* InGa2AlS6 (Cm, #8): HSE06@PBE theoretical minimum direct energy gap 2.178 eV
* SiGe (Cc, #9): DFT (PBEsol) shortest Ge nearest-neighbour distance 2.398 angstrom, maximum distance from Ge to its first-shell neighbors 2.457 angstrom
* HfSiO4 (Cmmm, #65): PBE+U theoretical bandgap 1.89 eV [expt.: HfSiO4 (amorphous): band gap 6.0 eV]
* KBiHf2O6 (Pmm2), at 7.5 GPa: DFT (PBE) theoretical bandgap 3.59 eV
* Ag5NBr2 (R-3m, #166): DFT (PBEsol) atomic volume 19.8 Å³ per atom
* Mg2SSe (R-3m): DFT (PBEsol) conduction-band effective mass 0.31 m_e
* Ga7AlN2As6 (R3m, #160): MACE-MPA-0 (machine-learned potential) atomic volume 20.4 Å³ per atom
* AgBiS2 (R-3m, #166): DFT (PBE) lowest optical phonon frequency at Γ (imaginary shown as negative) 59.01 cm⁻¹
* Mn2CoAuGe2 (P-6m2): MACE-MPA-0 (machine-learned potential) (remark: not the ground state) elastic stiffness constant C44 23.54 GPa, isotropic Poisson ratio (VRH) 0.382, polycrystalline longitudinal sound velocity 4.090 km/s, polycrystalline shear wave velocity 1.789 km/s, Debye temperature (elastic) 244.7 K
* Sr2TiSnO6 (P4/mmm): DFT (PBE) calculated density 5.582 g/cc, average nearest-neighbor distance 2.154 angstrom, lattice parameter a 5.681 angstrom, c lattice constant 4.035 angstrom, ⟨d⟩ from the Sr site to its 12 NNs 2.845 angstrom
* Co3Pt2Si10 (C2/m, #12): r2SCAN meta-GGA electronic density of states near the Fermi level (within about 0.4 eV) 0.212 states/eV per atom
* K2MgH4 (I4/mmm), +3.6% biaxial strain in the (001) plane: SevenNet-0 (machine-learned potential) E_strain 6.842 meV/atom, average in-plane stress (tensile positive) 1.734 GPa